Computed values

## wurtzite AlN (space group P63mc), Ti on Al's site next to interstitial H, charge +1, spin 1/2, about Cs symmetry, nucleus: N with 3 Al at 1.88 to 1.89 Å and 1 Ti at 2.07 Å, 2.07 Å from the atom with the most spin
HSE06 results
remark: this charge is never the stable one
¹⁴N principal hyperfine coupling constant (smallest in magnitude): -0.19 MHz
principal component of A(¹⁴N) with the second-largest magnitude: -4.46 MHz
¹⁴N hyperfine A-tensor eigenvalue with the largest absolute value: -4.73 MHz
core contribution to A_iso(¹⁴N): -0.46 MHz

## second intermediate (Int2) for HF2⁻ attack on Si(OSiH3)F2-OSiH3 (a cluster representing SiO2) leading to Si–O bond rupture in water, no further explicit waters, etchant at 1 mol/L, associative path; at this point: adduct
ωB97M-V/SMD//B3LYP-D4 results
WBI of the Si–O bond to the leaving group: 0.55
IAO charge on the central Si atom: 1.98 e
IAO-derived partial atomic charge on the O being displaced: -1.03 e

## ruthenium (space group P63/mmc, hexagonal), V replacing Ru at the 1/3⟨11-20⟩(0001) edge dislocation, b = 1/3⟨11-20⟩, line direction ⟨1-100⟩, slip plane (0001), one defect per 9.3 Å of dislocation line
PBEsol results
remark: the same calculation in r2SCAN missed its lab check in other metals
defect–dislocation binding energy, positive for attraction: 0.41 eV

## clean α-Al2O3(0001) surface, ordered monolayer of the carboxylic acid C12H25NO2 (R-COOH → RCOO* + H*, R = 11-aminoundecyl, H* on a surface anion)
rev-vdW-DF2 results
remark: not checked against measurements; a small difference, which magnifies errors
differential reaction energy per molecule from 2.56 to 3.41 molecules/nm² (negative = favorable): -3.8 eV
differential reaction energy per molecule from 3.41 to 5.11 molecules/nm² (negative = favorable): -2.7 eV

## pristine monoclinic HfO2(-111), surface O atom (bonded to 2 Hf, and to Zr of the adsorbate; 0.1 Å above the adsorbate-free surface's top heavy atom) beside the adsorbed product of the step ZrCp(NMe2)3 → Zr(C5H5)(NMe2)2* + NMe2*, adsorbed at a surface density of 0.76 × 10¹⁴ per cm²
HSE06 ΔSCF on r²SCAN+rVV10 geometries results
remark: its lab check passed, but had no case like this; the product may have lower forms
O 1s core ionization energy (relative to the vacuum level of the surface with no adsorbate, calibrated using one experimental peak): 535.32 eV
EB(O 1s) − EB(substrate O 1s): -0.16 eV

## uncovered, distorted (100) face of TaN in its cubic phase, surface Ta atom (bonded to 5 N and H, and to C of the adsorbate; 0.7 Å below the adsorbate-free surface's top heavy atom; one of 2 alike) beside intact adsorbed GaMe3, adsorbed at a surface density of 0.65 × 10¹⁴ per cm²
RPBE ΔSCF on r²SCAN+rVV10 geometries results
remark: its lab check passed, but had no case like this; the thin slab distorts; the surface is metastable, as it has a lower form; the slab is probably too thin, so it may be 0.4 eV off
EB(Ta 4f7/2) − EB(substrate Ta 4f7/2): -0.09 eV

## single Mg adatom at a close-packed step of Pt(100)
transition-state theory on PBEsol with r²SCAN+rVV10's prefactor results
remark: the same calculation in r2SCAN+rVV10 missed its lab check on barriers
jump rate per path parallel to the step at its foot, 25 °C: 130000 s⁻¹
jump rate per path parallel to the step at its foot, 100 °C: 4.5e+06 s⁻¹
jump rate per path parallel to the step at its foot, 250 °C: 2.6e+08 s⁻¹
jump rate per path parallel to the step at its foot, 400 °C: 2.4e+09 s⁻¹

## amorphous SiO2 with an areal OH density of 4.1 groups/nm², reaction O-SiMe2(NMe2)* + H2O → O-SiMe2(OH)* + HNMe2 (co-reactant's ligand exchange; following O-H* + SiMe2(NMe2)2 → O-SiMe2(NMe2)* + HNMe2; the grafted Si is bonded to one O of the surface), periodic surface cell, 1.45 nm²
ωB97M-V//r²SCAN+rVV10 with a CCSD(T) cluster correction results
remark: r2SCAN+rVV10 missed its lab check on barriers; a higher saddle may lie on the way; one patch of a glass that a learned potential made; the saddle covers only a later part of the step
forward activation energy, maximum minimum-to-transition-state rise: 0.69 eV
transition-state energy relative to the separated reactants: 0.18 eV